First-principles data

Q: What does r2SCAN give for ScPd6Sb (P4/mmm) (+2.4% biaxial strain in the (100) plane)?
A: The density of electronic states g(E) within roughly 0.2 eV on either side of the Fermi level is 0.355 states/eV per atom, the E(ε) − E(0) is 15.06 meV atom⁻¹ and the average in-plane stress (σxx + σyy)/2 (tensile > 0) is 6.142 GPa.

Task: estimate the HSE06 result for Mg6Te5Se (C2/m) (+3.6% shear strain between [001] and [010]).
Answer: electron band mass 0.23 m_e

Task: estimate the r2SCAN result for Co3AgCu2Au2 (R3m).
Answer: density of electronic states g(E) within roughly 0.2 eV on either side of the Fermi level 0.510 states/eV per atom, spin polarisation in the vicinity of the Fermi level -46.13 % and maximum site-projected spin moment 2.008 μ_B

Task: estimate the r²SCAN+rVV10 result for Ni2W2S3Se5 (P3m1).
Answer: atomic volume 19 Å³ per atom